Calculated properties

We ran r²SCAN+rVV10 on a shorted capacitor of wurtzite Al0.67Sc0.33N (0001) between Al(111) electrodes (8 cation planes thick, ordered alloy with zigzag chains of the rarer cation, fcc Al strained to fit the film, abrupt single-domain model, with 1/3 O added for each outermost cation at its top interface, polarized away from the top interface, at the interface that the polarization points away from) (remark: not checked against measurements; an electrode reconstructed) and found that its Δz_max of the film's O beyond its outermost cations is 2.84 angstrom.